Calculated properties

compound & case & theory & remark & result \\
\hline
amorphous SiO2 with 4.1 OH per nm² & dicarbonyl(cyclopentadienyl)(ethyl)ruthenium adsorbed on a full inhibitor layer of acetic acid (bound by AcOH + OH* → C2H3O2* + H2O; 3.4 per nm²), 1.45 nm² cell & r2SCAN+rVV10 & one patch of a glass that a learned potential made; the slab has a lower form & shortest distance from the molecule's H to an inhibitor's O 2.45 Å; vertical position of the precursor's Ru atom relative to the topmost non-hydrogen atom of the unperturbed layer, positive above 0.8 Å; net Bader charge on the adsorbed molecule 0.00 e \\
amorphous MoO3 with 4.1 OH per nm² (a model of molybdenum's native oxide), carrying the product of O-H* + Ru(EtCp)2 → O-Ru(EtCp)* + EtCpH & reaction Ru(EtCp)* + H2 → RuH(EtCp)* + H* (with that H on an atom that held the fragment), 1.46 nm² cell & rev-vdW-DF2//r2SCAN+rVV10 & not checked against measurements; one patch of a glass that a learned potential made; the reference surface relaxed to a lower form & ΔE_rxn (separated reactants → adsorbed products) -0.02 eV \\
amorphous Al₂O₃ surface with an OH density of 7.2 nm⁻² & reaction O-[C10H23Si]* + MoO2Cl2 → O-MoOCl2(O[C10H23Si])* at a full inhibitor layer of (dimethylamino)dimethyl(octyl)silane (bound by SiMe2(nOct)(NMe2) + H* → SiC10H23* + C2H7N; 2.7 per nm²), less one molecule per cell,, 1.11 nm² cell & rev-vdW-DF2//r2SCAN+rVV10 & not checked against measurements; one patch of a glass that a learned potential made; the slab has a lower form & energy of the transition state with respect to the separated reactants 0.52 eV; E_TS − E_IS, with the adsorbed state as initial state (IS) 0.97 eV; ΔE_rxn (separated reactants → adsorbed products) -0.74 eV \\
TiN(111) surface with a full O monolayer at bulk-continuation N sites, one in three O present as O-H & reaction C5H13O3Si* + H2O → C5H14O3Si + OH* at a full inhibitor layer of trimethoxy(propyl)silane (bound by Si(nPr)(OMe)3 + H* → SiC5H13O2* + CH4O; 1.8 per nm²), 1.62 nm² cell & RPBE//r2SCAN+rVV10 & r2SCAN+rVV10 missed its lab check on layers' densities and losses; a higher saddle may lie on the way & E_TS − E_IS, with the adsorbed state as initial state (IS) 2.12 eV; energy of the transition state with respect to the separated reactants 1.86 eV \\
bare W-terminated WC(0001) & HfCl4 adsorbed on a full inhibitor layer of aniline (bound by aniline → C6H6N* + ½ H2; 3.4 per nm²), less one molecule per cell,, 0.88 nm² cell & r2SCAN+rVV10 & the layer has a lower form & minimum interatomic distance between Cl of the adsorbed molecule and W of the substrate surface 2.50 Å; minimum interatomic distance between Hf of the adsorbed molecule and W of the substrate surface 2.86 Å; vertical position of the precursor's Hf atom relative to the topmost non-hydrogen atom of the unperturbed layer, positive above -0.9 Å; net Bader charge on the adsorbed molecule -0.75 e \\
Si₀.₅Ge₀.₅(100)-(2×1):Cl (1 Cl per dimer atom) & reaction SiCl4 → SiCl3* + Cl* (opening one of the surface's Si-Ge bonds), 1.22 nm² cell & optB88-vdW//r2SCAN+rVV10 & not checked against measurements; one random arrangement of the alloy & ΔE_rxn (separated reactants → adsorbed products) 1.10 eV \\
clean tungsten (110) surface & reaction MoCl5 → MoCl4* + Cl* at a full inhibitor layer of FC6H4NH2 (bound by FC6H4NH2 → C6H5NF* + ½ H2; 2.7 per nm²), less one molecule per cell,, 1.48 nm² cell, gas at 10 Pa & transition-state theory on rev-vdW-DF2//r2SCAN+rVV10 & not checked against measurements; the inhibitors move aside, over an unknown barrier; with estimated vibrations & Arrhenius activation energy for reaction from the adsorbed state (400 °C) 0.35 eV; decadic logarithm of the rate coefficient in s⁻¹ for reaction out of the adsorbed state at 400 °C 10.6; common logarithm of the rate coefficient for the reverse process (per second) at 400 °C 2.8; log10 of the fraction of impinging molecules that react at 400 °C 0.0 \\
(2×2)-O/Ru(0001) with 1/4 ML of O at hcp sites & reaction O-[C3H9Si]* + Hf(NMe2)4 → O-Hf(NMe2)3* + [C3H9Si]NMe2 (Hf(NMe2)4 = tetrakis(dimethylamido)hafnium) at a full inhibitor layer of (dimethylamino)trimethylsilane (bound by SiMe3(NMe2) → SiC3H9* + C2H6N*; 1.1 per nm²), 1.76 nm² cell & r2SCAN+rVV10 & not checked against measurements & ΔE_rxn (separated reactants → adsorbed products) -2.17 eV \\
m-ZrO₂(-111) hydroxylated with 4.5 bridging OH nm⁻² & MoCl5 adsorbed on a full inhibitor layer of ethanol (bound by EtOH + OH* → C2H5O* + H2O; 4.5 per nm²), 1.33 nm² cell & transition-state theory on HSE06-D3(BJ)//r2SCAN+rVV10 & not checked against measurements; with estimated vibrations & Arrhenius activation energy for molecular desorption (400 °C) 0.66 eV; log10(k_des/s⁻¹) for molecular desorption at 250 °C 10.2; log10(k_des/s⁻¹) for molecular desorption at 400 °C 11.6; log10(k_des/s⁻¹) for molecular desorption at 550 °C 12.5 \\
hydroxylated wurtzite ZnO(0001) (5.6 bridging OH/nm²) & (cyclopentadienyl)tris(dimethylamido)hafnium adsorbed, 1.08 nm² cell & rev-vdW-DF2//r2SCAN+rVV10 & not checked against measurements; a lower, reacted state exists; includes a rearrangement of the surface; the adsorbed molecule has a nearly broken bond; the polar slab has an unscreened field & adsorption energy for molecular (undissociated) adsorption, negative if favourable -1.85 eV \\
amorphous Si2N2O with 1.7 NH2, 3.4 OH and 3.4 NH per nm² & reaction N-H* + Ru(PhEt)(Et-chd) → N-Ru(PhEt)(Et-chd·H)* (Ru(PhEt)(Et-chd) = (1-ethyl-1,4-cyclohexadiene)(ethylbenzene)ruthenium), 1.18 nm² cell & HSE06-D3(BJ)//r2SCAN+rVV10 & not checked against measurements; its edge-sharing tetrahedra may be unusually reactive; one patch of a glass that a learned potential made; the slab has a lower form & ΔE_rxn (separated reactants → adsorbed products) 0.33 eV \\
clean copper (111) surface & reaction [C6H6N]* + CoCp(CO)2 → C5H5* + [C6H6N]Co(CO)2 (CoCp(CO)2 = dicarbonyl(cyclopentadienyl)cobalt) at a full inhibitor layer of aniline (bound by aniline → C6H6N* + ½ H2; 5.4 per nm²), 1.48 nm² cell & rev-vdW-DF2//r2SCAN+rVV10 & not checked against measurements; the top may be a constrained point on the way into the layer & energy of the transition state with respect to the separated reactants 6.76 eV \\
Si(100)-(2×1), with one H on each dimer atom, carrying the product of Ru(chd)(CO)3 → Ru(chd)(CO)2* + CO & reaction RuH(chd)(CO)2* + H2 → RuH(chd)(CO)(H2)* + CO, 1.18 nm² cell & rev-vdW-DF2//r2SCAN+rVV10 & not checked against measurements; other bonds change too & ΔE_rxn (separated reactants → adsorbed products) 1.33 eV; reaction energy from the separated reactants to the separated products 1.48 eV; ΔE_des (gaseous product) 0.14 eV \\
amorphous Si3N4 with 4.3 NH2 and 4.3 NH per nm² & reaction N-H* + Cu(hfac)2 → N-Cu(hfac)* + Hhfac (Cu(hfac)2 = bis(hexafluoroacetylacetonato)copper), 2.33 nm² cell, gas at 10 Pa & transition-state theory on optB88-vdW//r2SCAN+rVV10 & not checked against measurements; a lower, reacted state exists; its edge-sharing tetrahedra may be unusually reactive; one patch of a glass that a learned potential made; the slab has a lower form; with estimated vibrations & E_a,des of the gaseous product at 250 °C (Arrhenius) 0.90 eV; log10 k_des (k_des in s⁻¹) for the gaseous product at 250 °C 9.3 \\
amorphous TiO2 with 4.1 OH per nm², carrying the product of Mo(C6H6)2 → Mo(C6H6)* + C6H6 & reaction Mo(C6H6)* + H2 → MoH(C6H6·H)*, 1.46 nm² cell & r2SCAN+rVV10 & one patch of a glass that a learned potential made; the precursor's own reaction is doubtful; the reference surface relaxed to a lower form & QTAIM charge of the reacting Mo atom at the transition state 1.39 e; QTAIM charge of the reacting C atom at the transition state -0.08 e \\
bare C54-TiSi₂(001) slab & reaction Ru(acac)3 → C15H20O6Ru* + H* (by C-H scission; Ru(acac)3 = tris(acetylacetonato)ruthenium), 1.57 nm² cell & RPBE//r2SCAN+rVV10 & r2SCAN+rVV10 missed its lab check on barriers; crowded by its periodic images; other bonds change too; the slab has a lower form & energy of the transition state with respect to the separated reactants -1.76 eV \\